DFT results

Within DFT-r2SCAN, the point defect C_N (site 3 of 7) in YSc5InN7 (Cm) (1 in 28) is found to have a unit-cell parameter a of 10.26 Å, a length of lattice vector b of 4.597 Å, a lattice parameter c of 7.261 Å, a mean distance between the dopant and its 6 nearest neighbours of 2.296 Å and a ΔV/V (per-atom volumes) of 0.453 %.
A sheet of MnTeMoO6 was studied in HISS, where its calculated maximum gap around the Fermi energy equals 4.136 eV, its calculated energy gap between occupied and unoccupied states equals 4.136 eV and its largest local magnetic moment (spin contribution) equals 4.451 μB.
A (1 0 0) slab of CaIrFeGe2 (I-4m2) (8.1 Å film) was studied in DFT-HSE06 (remark: doubtful), where its vacuum work function equals 4.0 eV.
A (1 1 0) slab of Sr2MgZn (Fm-3m) (8.4 Å film) was studied in DFT-HSE06 (remark: doubtful: it includes the strain energy of another functional's geometry), where its γ_surf equals 0.5 J/m^2.